Simulation summary

At the PBEsol on r2SCAN+rVV10 geometries level, a shorted capacitor of wurtzite Al0.67Sc0.33N (0001) on Mo(110) and under Ti-ended TiN(111) (8 cation planes thick, ordered alloy with zigzag chains of the rarer cation, bcc Mo and rock-salt TiN strained to fit the film, abrupt single-domain model, polarized toward the top interface) (remark: not checked against measurements; the top electrode is strained by up to 5.6%) shows an out-of-plane electric field Ez inside the film (negative if antiparallel to P) of 3.6 MV/cm.

According to PBEsol on r2SCAN+rVV10 geometries, a short-circuited Ir(111)/Hf₀.₅Zr₀.₅O₂(111)/Ir(111) capacitor with the film in the ferroelectric Pca2_1 phase (6 cation planes thick, ordered alloy, fcc Ir strained to fit the film, abrupt single-domain model, polarization counted from cubic fluorite, with 1 O removed for each outermost cation at its top interface, polarized away from the top interface) (remark: not checked against measurements) has an out-of-plane electric field Ez inside the film (negative if antiparallel to P) of 3.4 MV/cm.